{"formula": "LaCuTeS", "sg": "R-3m", "xc": "r2SCAN+rVV10", "remark": "has imaginary modes", "lowest phonon frequency ω_min (imaginary shown as negative) [cm^-1]": -13, "highest phonon frequency ω_max [cm^-1]": 301, "frequency of the uppermost LO branch as q → 0 [cm^-1]": 289}